| Crystal | System | Theory | Remark | Transition-state energy relative to the separately adsorbed reactants [eV] |
|---|---|---|---|---|
| reaction CH3C* + O* → CH2C* + OH* on the Rh(100) surface | - | optB88-vdW//rev-vdW-DF2 | the same calculation in rev-vdW-DF2 missed its lab check | 1.37 |
| the reaction Mo(CH2CHCH2)Cp(CO)2* + O* → Mo(CH2CCH2)Cp(CO)2* + OH* on Mo(321) precovered with 10.8 O per nm² | 1.67 nm² cell | rev-vdW-DF2 | this method missed its lab check on clean surfaces' barriers; an adsorbed state may be short-lived; it may split as it lands; the barrier may be far too high, as the path may not begin at the reactant's lowest pose | 2.69 |
| reaction of adsorbed cyclo[CCCH2CH2CCHCH2CH2] with adsorbed O to adsorbed cyclo[CCCH2CH2CCCH2CH2] and OH on Ir(100) | - | RPBE//rev-vdW-DF2 | - | 1.12 |